DFT results

Ba-La-Ir compound BaLa2Ir in R3m by r²SCAN → states at the Fermi level 0.68 per eV per atom
Li-Sr compound LiSr8 in I4/mmm by r²SCAN → states at the Fermi level 0.74 per eV per atom
Zr-Ti-Ni compound Zr5TiNi6 in C2/m by r²SCAN → states at the Fermi level 0.74 per eV per atom
Ba2S (barium sulfide) in P4/nmm by r2SCAN+rVV10 → states at the Fermi level 0.53 per eV per atom
Hf-Ru-Rh-Sn compound HfRuRhSn in I-4m2 by r²SCAN → states at the Fermi level 0.26 per eV per atom
SrRh2O4 (strontium rhodium oxide) in I41 by r²SCAN → states at the Fermi level 0.32 per eV per atom
Ba-La-Rh compound Ba7LaRh3 in R3m by r2SCAN+rVV10 → states at the Fermi level 0.54 per eV per atom
Y2ScZnC (yttrium scandium zinc carbide) in P4/mmm by r²SCAN → states at the Fermi level 0.61 per eV per atom